Computed values

Formula  Space group  Theory  Absorption cross section per unit volume of a small sphere in water from 400 to 700 nm [μm²/μm³]  Absorption cross section per unit volume of a small sphere in water from 700 to 1350 nm [μm²/μm³]
CaScSn₂  Amm2, No. 38  r2SCAN  13  7.3
Nb3Ru4Zn  P4/mmm  r2SCAN  7.0  2.7
BaMo₆S₈  R-3, No. 148  r2SCAN  6.3  1.4
La₃Ir₄Ga₇  C2/m, No. 12  r2SCAN  16  4.9
Ag₂AuZnGa  P2₁/m, No. 11  r2SCAN  13  2.9
YZrIr  Pnma, No. 62  r2SCAN  14  6.8
CaYMg₆  Amm2, No. 38  r2SCAN  24  3.9
Zr₃CuAu₂Al₃  P-62m, No. 189  r2SCAN  15  4.3